* 2H-GaAgO<sub>2</sub>: r2SCAN+U+rVV10 total magnetic moment per atom 0.00 μB per atom
* magnesium niobium boride MgNb<sub>5</sub>B<sub>2</sub> [I4/mcm, No. 140]: r²SCAN total magnetic moment per atom 0.00 μB per atom